First-principles data

According to LDA, Nb4C5 in I4/m, No. 87 has an electronic density of states near the Fermi level (within about 0.4 eV) of 0.408 states/eV per atom.
According to PBE, a neutral vacancy on the hafnium sublattice in HfZrCN in P4/mmm, No. 123 (32-atom simulation cell) has an electronic density of states near the Fermi level (within about 0.4 eV) of 0.187 states/eV per atom.
At the PBE level, TlPb in R-3m shows an electronic density of states near the Fermi level (within about 0.4 eV) of 0.449 states/eV per atom.
According to r2SCAN, magnesium-site lithium (next to 4 In and 8 Mg) in Mg6AgIn in P4/mmm, No. 123 (site fraction 1/24) has an electronic density of states near the Fermi level (within about 0.4 eV) of 0.367 states/eV per atom.
According to PBE+D3(BJ), niobium diselenide in Cm, No. 8 (remark: doubtful) has an electronic density of states near the Fermi level (within about 0.4 eV) of 0.705 states/eV per atom.
According to PBEsol, Si substituting for Sb in GeSb2Te4 in R-3m (1 in 8) has an electronic density of states near the Fermi level (within about 0.4 eV) of 0.416 states/eV per atom.
At the r2SCAN level, Al substituting for Si (site 9 of 9) in SnSi3 in P1 (1 in 18) shows an electronic density of states near the Fermi level (within about 0.4 eV) of 0.118 states/eV per atom.
According to revPBE, NiAs-type chromium antimonide has an electronic density of states near the Fermi level (within about 0.4 eV) of 0.519 states/eV per atom, a spin polarization near the Fermi level of 41.34 % and a largest single-site spin moment (m_max) of 3.185 μB. When CrSb (P63/mmc) is measured, the ordered moment is 2.7 μB (hexagonal, for Cr, neutron diffraction).
At the PBEsol level, rock-salt TiN in Fm-3m shows an electronic density of states near the Fermi level (within about 0.4 eV) of 0.414 states/eV per atom.
According to PBE, W9Ge6Si10Sb2 in C2/m, No. 12 (long dopant–dopant distance) has an electronic density of states near the Fermi level (within about 0.4 eV) of 0.251 states/eV per atom and an energy of the pair relative to the two isolated defects of -0.146 eV.
According to SCAN, LaNi4Zn in P-6m2, No. 187 (remark: doubtful) has an electronic density of states near the Fermi level (within about 0.4 eV) of 0.745 states/eV per atom.
At the r²SCAN+D3(BJ) level, a neutral vacancy on the selenium sublattice in Ta2Se in P4/nmm, No. 129 (24-atom simulation cell) shows an electronic density of states near the Fermi level (within about 0.4 eV) of 0.516 states/eV per atom.
At the PBEsol+D3 level, gallium-site indium in zinc-blende gallium bismuthide (site fraction 1/16) shows an electronic density of states near the Fermi level (within about 0.4 eV) of 0.107 states/eV per atom.
At the r2SCAN level, Sn3Si2Ge3 in Cm, No. 8 shows an electronic density of states near the Fermi level (within about 0.4 eV) of 0.128 states/eV per atom and an energy of mixing ΔE_mix (reference states: Sn3Ge5 and Sn3Si5, both in space group Cm) of -1.967 meV atom⁻¹.
At the rev-vdW-DF2 level, germanium-site tin in WGeSi in I4mm, No. 107 (site fraction 1/9) shows an electronic density of states near the Fermi level (within about 0.4 eV) of 0.219 states/eV per atom.
According to AM05, magnesium-site cadmium in half-Heusler MgCuSn (site fraction 1/8) has an electronic density of states near the Fermi level (within about 0.4 eV) of 0.319 states/eV per atom.
According to r2SCAN, an α-nickel(II) sulfide(11-20) slab (d_slab = 3.4 Å) has an electronic density of states near the Fermi level (within about 0.4 eV) of 0.924 states/eV per atom.
At the r2SCAN level, hafnium-site molybdenum in HfZrN2 in P-3m1, No. 164 (site fraction 1/8) shows an electronic density of states near the Fermi level (within about 0.4 eV) of 0.282 states/eV per atom.
According to SCAN, a neutral Ca vacancy in CaPd3O4 in Pm-3n (32-atom cell) has an electronic density of states near the Fermi level (within about 0.4 eV) of 0.243 states/eV per atom.
At the PBE level, TiTaMo6 in P4/mmm, No. 123 shows an electronic density of states near the Fermi level (within about 0.4 eV) of 0.644 states/eV per atom.
According to PBEsol, molybdenum-site tantalum in TiMoAg2Al4 in P4/mmm, No. 123 (site fraction 1/4) has an electronic density of states near the Fermi level (within about 0.4 eV) of 0.674 states/eV per atom, a spin polarization near the Fermi level of 16.45 %, a total magnetization of the cell of 6.875 μB and a largest single-site spin moment (m_max) of 0.771 μB.
At the rSCAN level, a neutral Si vacancy (next to 4 Mo, 5 Si and 1 W) in NbWMoSi6 in I4mm (36-atom cell) shows an electronic density of states near the Fermi level (within about 0.4 eV) of 0.322 states/eV per atom.
According to r2SCAN, a neutral vacancy on the tin sublattice in BaCdSnH2 in P3m1, No. 156 (40-atom simulation cell) has an electronic density of states near the Fermi level (within about 0.4 eV) of 0.082 states/eV per atom.
At the PBE level, Ta2Si in Ibam (under -1% of biaxial strain in the (100) plane) shows an electronic density of states near the Fermi level (within about 0.4 eV) of 0.566 states/eV per atom.